Rh₅Ge₇ (space group I4mm, tetragonal), lead substitutional on germanium (PbGe) (site 1 of 3), 1 in 21 by SOGGA (remark: doubtful: it includes the strain energy of another functional's geometry) → ΔE_sub 1.10 eV
LaZrSi (space group P4/nmm, tetragonal), niobium substitutional on zirconium (NbZr), 1 in 8 by optPBE-vdW → electronic density of states near the Fermi level (within about 0.4 eV) 1.174 states/eV per atom
Mg₂LaTaN₄ (space group Pmn2₁, orthorhombic) by HSE06 hybrid DFT → computed largest gap near EF 3.471 eV, computed ε(lowest unoccupied) − ε(highest occupied) 3.471 eV
La₂NiZnO₆(11-20) surface (space group R-3, rhombohedral), 11.0 Å film by r2SCAN meta-GGA → surface energy σ 1.28 J m-2